First-principles data

Compound	Space group	Case	Theory	Energy of formation [eV/atom]	observed
Y2SbO5	P-1, No. 2	-	r2SCAN+rVV10	-3.11	-
Cu2Sb-type MnAlGe	P4/nmm	-	r2SCAN meta-GGA	-0.19	-
BaZnSi3	Pnma, No. 62	-	r2SCAN+rVV10	-0.31	-
Mn2Sc2S5	C2/m, No. 12	-	r2SCAN+rVV10	-1.70	-
Sc2SnO5	P-1, No. 2	no spin	r2SCAN meta-GGA	-3.02	-
SrNi2C2	I4/mmm, No. 139	-	r2SCAN meta-GGA	0.16	-
SrSnO2	P4/nmm	-	r2SCAN meta-GGA	-2.26	-
Ru3B4	Immm, No. 71	-	r2SCAN meta-GGA	-0.11	-
Cs2SrCdI6	P21/c, No. 14	-	r2SCAN+rVV10	-1.53	-
Ti5FeSb6	P-3m1, No. 164	-	r2SCAN meta-GGA	-0.46	-
SrPt	Cmcm	-	r2SCAN meta-GGA	-0.87	-
ScTi2O5	Cc, No. 9	-	r2SCAN+U	-3.45	-
LaP2	P21/c	no spin	r2SCAN+rVV10	-1.28	-
Mg6Sb3P	Ia-3, No. 206	-	r2SCAN+rVV10	-0.54	-
Nb2CS	P-3m1, No. 164	no spin	r2SCAN meta-GGA	-0.89	-
ScTa3N6	Ia-3	-	r2SCANh	-1.47	-
CuCr3Se5	Pna21, No. 33	-	r2SCAN meta-GGA	-0.69	-
Co3In2P4	Pm, No. 6	-	r2SCAN+rVV10	-0.37	-
NiCr2ZrO6	P-1, No. 2	-	r2SCAN+U	-2.53	-
PdGeSb2S6	C2/m	-	r2SCAN+rVV10	-0.31	-
Cr2Ga3Si	Fmmm	-	r2SCAN meta-GGA	0.02	-
TiOs3	R-3m, No. 166	-	r2SCAN meta-GGA	0.06	-
Li2HgS2	I4/mmm, No. 139	-	r2SCANh	-1.00	-
Nd2PdPb	I4/mmm, No. 139	-	r2SCAN meta-GGA	-0.68	-
TaRh6Sb	I4/mmm, No. 139	-	r2SCAN meta-GGA	-0.45	-
monoclinic lithium carbonate	-	-	HSE06 hybrid DFT	-1.98	formation enthalpy -290.1 kcal/mol, or -2.097 eV/atom
Ti2MnGe	F-43m, No. 216	-	r2SCAN meta-GGA	-0.29	-
terbium trihydride	Pm-3n, No. 223	-	r2SCAN meta-GGA	-0.66	-
NiTeO4	Pnc2, No. 30	-	r2SCAN+U	-1.20	-
NiAl2ZrN4	P3m1	-	r2SCAN meta-GGA	-1.21	-
CuSnP	Pnma	-	r2SCAN+rVV10	-0.04	-
CaNb2O4	Pbcm, No. 57	-	r2SCAN meta-GGA	-2.91	-